BaSrNi (C2/m) by r²SCAN+rVV10 -> average Bader volume of Ba 45.3 Å^3, average Bader volume of Sr 42.0 Å^3, average Bader volume of Ni 31.3 Å^3
intermetallic Ta$_{2}$Cr$_{3}$Al (R-3m) by r²SCAN -> average Bader volume of Ta 16.3 Å^3, average Bader volume of Cr 14.5 Å^3, average Bader volume of Al 7.8 Å^3
zirconium tantalum boride ZrTa$_{2}$B$_{4}$ (Immm) by r²SCAN -> average Bader volume of Zr 11.2 Å^3, average Bader volume of Ta 13.2 Å^3, average Bader volume of B 9.5 Å^3
vanadium boride V$_{3}$B$_{2}$ (P4/mbm) by r²SCAN -> average Bader volume of V 9.5 Å^3, average Bader volume of B 10.1 Å^3
KLiMnBr4 (P21/m) by r²SCAN+U+rVV10 -> average Bader volume of K 22.4 Å^3, average Bader volume of Li 3.9 Å^3, average Bader volume of Mn 14.7 Å^3, average Bader volume of Br 40.9 Å^3
SrIrAl11 (C2/m) by r²SCAN -> average Bader volume of Sr 17.9 Å^3, average Bader volume of Ir 38.4 Å^3, average Bader volume of Al 15.3 Å^3
intermetallic Nb$_{3}$Ir$_{2}$In$_{3}$ (P-62m) by r²SCAN -> average Bader volume of Nb 14.7 Å^3, average Bader volume of Ir 20.9 Å^3, average Bader volume of In 20.3 Å^3
intermetallic Hf$_{4}$PdZn (Cmmm) by r²SCAN -> average Bader volume of Hf 17.8 Å^3, average Bader volume of Pd 23.5 Å^3, average Bader volume of Zn 19.2 Å^3